First-principles data

When La3N2 (lanthanum nitride) [C2/m, no. 12] is calculated with r²SCAN+rVV10, the theoretical band gap is 0.00 eV.
We ran DFT-r2SCAN on La2Y3Ru2 intermetallic [C2/c, no. 15] and found that its net magnetic moment is 0.00 μB per atom.
We ran DFT-r2SCAN on La2SbN [P21/m, no. 11] and found that its density is 6.32 g/cm³, its energy above competing phases is -41 meV/atom and its cohesive energy is 5.39 eV/atom.
When BaCa3Ti4O12 (barium calcium titanium oxide) [P4/mmm, no. 123] is calculated with r²SCAN+U, the formation energy is -3.39 eV per atom.
When NiRu3 intermetallic [Fm-3m, no. 225] is calculated with DFT-r2SCAN, the volume is 13.3 Å³ per atom.
We ran r²SCANh on Y16AgZn7S32 [P-43m] and found that its net magnetic moment is 0.00 μB per atom.
We ran a learned potential (on structures that it relaxed and DFT didn't) on spinel Sc2ZnO4 (ion: Cu, by: interstitial, directions: 1) and found that its migration barrier for interstitial Cu along the easiest path, by a learned potential is 0.148 eV.
When Ce3Si4 (cerium silicide) [Immm, no. 71] is calculated with DFT-r2SCAN, the theoretical band gap is 0.00 eV.
When the (10-11) face of V6Fe7 intermetallic [R-3m, no. 166] is calculated with DFT-r2SCAN, the work function is 4.11 eV.
We ran DFT-HSE06 on ZnSr2AsN [P21/m, no. 11] and found that its theoretical least direct gap is 1.61 eV and its theoretical band gap with spin-orbit coupling is 1.50 eV.
When Na3ScCl6 [P21/c] is calculated with r²SCAN+rVV10, the volume is 22.9 Å³ per atom.
We ran r²SCAN+rVV10 on La2ZrSe5 (lanthanum zirconium selenide) [Pnma, no. 62] and found that its density is 6.39 g/cm³, its energy above competing phases is -41 meV/atom and its cohesive energy is 5.60 eV/atom.
We ran rev-vdW-DF2 on TiS5 (titanium sulfide) [Cmcm, no. 63] and found that its net magnetic moment is 0.00 μB per atom.
When La3PtCl3 [I4132] is calculated with r²SCAN+rVV10, the volume is 30.2 Å³ per atom.
When hexagonal lithium cadmium borate is calculated with DFT-r2SCAN, the bulk modulus is 97 GPa.
We ran DFT-r2SCAN on Ti3NbO (titanium niobium oxide) [Pm-3m, no. 221] and found that its density is 5.80 g/cm³, its energy above competing phases is 71 meV/atom, its cohesive energy is 5.82 eV/atom and its states at Fermi level is 0.52 per eV per atom.